First-principles data

When CdGaON (Pca21) is calculated with DFT-r2SCAN, the E_f is -0.92 eV/atom.
We ran r²SCAN+U on Li2Mn5Si5O16 (P1) and found that its E_f is -2.64 eV/atom.
When MgZn15Ge16P32 (I-4) is calculated with DFT-r2SCAN, the E_f is -0.29 eV/atom.
We ran r²SCAN+U on FeSbO4 (Cmmm) and found that its E_f is -1.69 eV/atom.
When Ca2Pt2Si (Fdd2) is calculated with DFT-r2SCAN, the E_f is -1.09 eV/atom.
When SrPb3O4 (P-62c) is calculated with DFT-r2SCAN, the E_f is -1.63 eV/atom.
We ran DFT-r2SCAN on ScTi3N4 (C2/m) and found that its E_f is -2.00 eV/atom.
When Ag7CuCd16Al8S32 (I-42m) is calculated with r²SCANh, the E_f is -0.90 eV/atom.
We ran DFT-r2SCAN on TiSn7O16 (Immm) and found that its E_f is -2.04 eV/atom.
We ran DFT-r2SCAN on Dy4Ti3SnO14 (R-3m) and found that its E_f is -3.46 eV/atom.
When Ba7PdW8O32 (P1) is calculated with B3LYP, the E_f is -2.74 eV/atom.
We ran DFT (LDA) on TiWRe2 (Fm-3m) and found that its E_f is -0.34 eV/atom.
We ran DFT-r2SCAN on Sc4HfN5 (I4/m) (no spin) and found that its E_f is -2.19 eV/atom.
When Os2Si (Pnma) is calculated with DFT-r2SCAN, the E_f is -0.10 eV/atom.
When La4Zn2O (I4/mmm) is calculated with r²SCAN+rVV10, the E_f is -1.04 eV/atom.
We ran DFT-r2SCAN on Ba15HfZr4Ti12O48 (P1) and found that its E_f is -3.42 eV/atom.
We ran DFT-r2SCAN on TmNi2P2 (I4/mmm) and found that its E_f is -1.09 eV/atom.
When BaLu2Te4 (Pnma) is calculated with r²SCAN+rVV10, the E_f is -1.75 eV/atom.
When Cd2GeO4 (Pnma) is calculated with r²SCAN+rVV10, the E_f is -1.52 eV/atom.
When LiMnSiO4 (Cmcm) is calculated with DFT-r2SCAN, the E_f is -2.52 eV/atom.
We ran DFT-PBEsol on Zr3Zn (I4/mmm) and found that its E_f is -0.14 eV/atom.
We ran r²SCAN+rVV10 on thortveitite-type In2Si2O7 and found that its E_f is -2.56 eV/atom.
We ran r²SCAN+rVV10 on LiBiS2 (R-3m) and found that its E_f is -0.87 eV/atom.
We ran r²SCAN+U on Ni3O4 (Cmmm) and found that its E_f is -1.06 eV/atom.